Calculated properties

Within PBE, the (100) surface of intermetallic RhPd2 (space group No. 12) (13.5 Å film) is found to have an avg. NN distance r_NN of 2.706 Å, a slab thickness between the outermost nuclei of 11.36 Å and a minimum interatomic distance of 2.650 Å. Within PBEsol, the (001) surface of orthorhombic NaTaO3 (space group Pnma) (10.9 Å film) is found to have an avg. NN distance r_NN of 1.993 Å, a slab thickness between the outermost nuclei of 10.27 Å and a minimum interatomic distance of 1.807 Å. Within PBE, the (100) surface of cobalt palladium silicide CoPdSi2 (space group No. 4) (4.6 Å film) is found to have an avg. NN distance r_NN of 2.351 Å, a slab thickness between the outermost nuclei of 2.990 Å and a minimum interatomic distance of 2.306 Å. The (11-20) surface of barium silver arsenide BaAgAs (space group No. 194) (4.6 Å film) was studied in r²SCAN, where its avg. NN distance r_NN equals 2.778 Å, its slab thickness between the outermost nuclei equals 2.177 Å and its minimum interatomic distance equals 2.532 Å. A 2D form of 6R-tantalum disulfide (2 layers) was studied in PBE+D3(BJ), where its avg. NN distance r_NN equals 2.468 Å, its thickness t measured between outermost atomic centres equals 8.978 Å and its mean layer spacing equals 5.865 Å. The (010) surface of Li2PdO2 (space group Immm) (3.8 Å film) was studied in PBE, where its avg. NN distance r_NN equals 1.935 Å, its slab thickness between the outermost nuclei equals 1.861 Å and its minimum interatomic distance equals 1.905 Å. The (10-10) surface of barium tantalum sulfide BaTaS3 (space group No. 194) (17.6 Å film) was studied in PBEsol, where its avg. NN distance r_NN equals 2.630 Å, its slab thickness between the outermost nuclei equals 15.90 Å and its minimum interatomic distance equals 2.453 Å. The (10-10) surface of hcp yttrium (space group No. 194) (9.3 Å film) was studied in r²SCAN, where its avg. NN distance r_NN equals 3.481 Å, its slab thickness between the outermost nuclei equals 7.223 Å and its minimum interatomic distance equals 3.448 Å. The (100) surface of intermetallic NiZnGa4 (space group No. 12) (10.0 Å film) was studied in PBEsol, where its avg. NN distance r_NN equals 2.413 Å, its slab thickness between the outermost nuclei equals 8.214 Å and its minimum interatomic distance equals 2.341 Å. Within PBE+D3(BJ), a 2D form of tin monoxide (SnO) (space group No. 31) (3 layers) is found to have an avg. NN distance r_NN of 2.152 Å, a thickness t measured between outermost atomic centres of 14.16 Å and a mean layer spacing of 5.744 Å. The (100) surface of anatase titanium dioxide (space group No. 141) (7.6 Å film) was studied in PBE, where its avg. NN distance r_NN equals 1.863 Å, its slab thickness between the outermost nuclei equals 5.938 Å and its minimum interatomic distance equals 1.795 Å. The (111) surface of intermetallic MnCo3 (space group No. 221) (3.9 Å film) was studied in PBEsol (remark: doubtful), where its avg. NN distance r_NN equals 2.290 Å, its slab thickness between the outermost nuclei equals 1.894 Å and its minimum interatomic distance equals 2.290 Å.